compound & space group & functional & remark & result \\
\hline
Y$_2$N & R$\bar{3}$m & LDA (VWN) & - & DOS within ~0.2 eV of E$_F$ 0.899 states/eV per atom; Fermi velocity averaged over the Fermi surface 2.724 10⁵ m/s \\
TiAsPO$_6$F$_2$ & P3m1 & r²SCAN+D3(BJ) & doubtful & harmonic mean of the directional hole effective masses 2.009 m_e \\